First-principles data

We ran HSE06 on r2SCAN geometries on Ni interstitial in hydrogenated amorphous silicon nitride (a-SiN:H, 20 at.% H) (lowest-energy site per supercell, averaged over supercells) (remark: not checked against measurements; the glass is a bond-switching model; the guest binds to a flaw of the glass in some cells) and found that its ε(2+/1+) − Ev is 1.32 eV and its ε(0/1-) − Ev is 3.09 eV. When a pair made of arsenic on the nitrogen site and a hydrogen interstitial in wurtzite gallium mononitride (ground-state configuration in each charge state) is calculated with DD-r2SCAN (remark: not checked against measurements), the ε(1+/1-) − Ev is 2.87 eV, the pressure coefficient of ε(+1/-1) − EV is -3 meV/GPa and the shift per unit pressure of the (+1/-1) trap depth measured from the conduction band edge, EC − ET is 41 meV/GPa. We ran r2SCAN with HSE06 band edges on a copper interstitial in monoclinic hafnium(IV) oxide (remark: a lower state may be missing; less sure for a partly filled d or f shell; the host's gap may be too narrow) and found that its ε(3+/2+) − Ev is 0.92 eV, its Ec − ε(3+/2+) is 4.76 eV, its ε(2+/1+) − Ev is 2.31 eV, its Ec − ε(2+/1+) is 3.38 eV, its ε(1+/1-) − Ev is 4.69 eV and its Ec − ε(1+/1-) is 0.99 eV. We ran DD-r2SCAN on N on C's site next to a vacancy of Si in 4H-SiC (space group P63mc) (in its lowest form at each charge) (remark: its two charges lie on unlike sites or axes; not checked against measurements) and found that its ε(0/1-) − Ev is 1.69 eV, its pressure coefficient of ε(0/-1) − EV is -3 meV/GPa and its shift per unit pressure of the (0/-1) trap depth measured from the conduction band edge, EC − ET is 6 meV/GPa. We ran DD-RSH-CAM on a ruthenium interstitial in zincblende aluminium antimonide (remark: a lower state may be missing; spin-orbit coupling matters here, and is left out; less sure for a partly filled d or f shell; a charge may not be stable; this method missed its lab check) and found that its ε(0/2-) − Ev is 1.75 eV and its Ec − ε(0/2-) is 0.04 eV. When Re_Pt in free-standing monolayer 1T-PtSe2 is calculated with r2SCAN+rVV10 + spin-orbit coupling (remark: such values missed their lab check), the ε(1+/0) − Ev is -0.22 eV, the Ec − ε(1+/0) is 1.61 eV, the absolute (+1/0) transition level (vacuum level = 0) is -5.97 eV, the ε(0/1-) − Ev is 1.48 eV, the Ec − ε(0/1-) is -0.08 eV and the absolute (0/-1) transition level (vacuum level = 0) is -4.27 eV. We ran DD-RSH-CAM on P on S's site in wurtzite CdS (space group P63mc) (remark: this method missed its lab check) and found that its ε(3+/1+) − Ev is 0.85 eV and its Ec − ε(3+/1+) is 1.96 eV. We ran HSE06 on antimony on the gallium site in monoclinic gallium sesquioxide (ground-state configuration in each charge state) (remark: not checked against measurements) and found that its ε(2+/0) − Ev is 3.53 eV, its pressure coefficient of ε(+2/0) − EV is 30 meV/GPa and its shift per unit pressure of the (+2/0) trap depth measured from the conduction band edge, EC − ET is 16 meV/GPa. We ran r2SCAN with HSE06 band edges on interstitial W in diamond cubic Si (space group Fd-3m) (remark: a lower state may be missing; spin-orbit coupling matters here, and is left out; less sure for a partly filled d or f shell; a charge may not be stable) and found that its ε(2+/1+) − Ev is 0.03 eV and its Ec − ε(2+/1+) is 1.11 eV. When substitutional Hf on the Mo site next to Se vacancy in freestanding 2H-MoSe2 monolayer is calculated with HSE06 (remark: such values missed their lab check), the ε(1-/2-) − Ev is 1.58 eV, the Ec − ε(1-/2-) is 0.40 eV and the absolute (-1/-2) transition level (vacuum level = 0) is -4.14 eV. We ran DD-RSH-CAM on an oxygen interstitial in rhombohedral diantimony tritelluride (space group R-3m, #166) (remark: an unsure finite-size correction; a lower state may be missing; spin-orbit coupling matters here, and is left out; a charge may not be stable; this method missed its lab check) and found that its ε(0/2-) − Ev is 0.01 eV and its Ec − ε(0/2-) is 0.27 eV. When interstitial N in alpha-TeO2 (space group P41212) is calculated with r2SCAN with HSE06 band edges (remark: a lower state may be missing; the host's gap may be too narrow), the ε(3+/0) − Ev is 1.69 eV and the Ec − ε(3+/0) is 2.47 eV.